| Compound | Symmetry | System | Functional | Remark | Result |
|---|---|---|---|---|---|
| CdHgZnS3 | P3m1, no. 156 | -3.6% biaxial strain in the (0001) plane | SevenNet-0 (machine-learned potential) | - | elastic strain energy 19.09 meV/atom; mean in-plane stress (negative in compression) -3.575 GPa |
| W5GeSi9 | Fmm2, no. 42 | - | DFT-LDA | - | calculated bandgap 0.00 eV |
| AlB2-type NbB2 | P6/mmm | - | DFT-LDA | without LO-TO splitting | maximum zone-center phonon frequency (no LO-TO splitting) 828 cm^-1 |
| Ba2NiCrO6 | P4/mmm, no. 123 | - | CHGNet 0.3.0 (machine-learned potential) | doubtful: it relaxed to a cell whose proportions differ from the given one's by over 8% | compression modulus 100 GPa |